| crystal | space group | method | result |
|---|---|---|---|
| tricalcium diphosphide | #164 | r2SCAN+rVV10 shifted to the HSE06 gap | refractive index n (λ → ∞) 2.62; electronic part of the relative permittivity (ε$_{el}$) 6.88; index of refraction n for 589 nm light 3.01; optical birefringence (λ → ∞) 0.035; Δn at 589 nm 0.057; direct absorption edge (α = 1 μm⁻¹) 2.66 eV |
| BaPd$_{2}$SnS$_{4}$ | #121 | r2SCAN | Fermi-level DOS projected onto Ba 5d orbitals (per eV per Ba atom) 0.041; Fermi-level DOS projected onto Pd 4d orbitals (per eV per Pd atom) 0.36; Fermi-level DOS projected onto Sn 5s orbitals (per eV per Sn atom) 0.065; Fermi-level DOS projected onto Sn 5p orbitals (per eV per Sn atom) 0.068; Fermi-level DOS projected onto S 3p orbitals (per eV per S atom) 0.15 |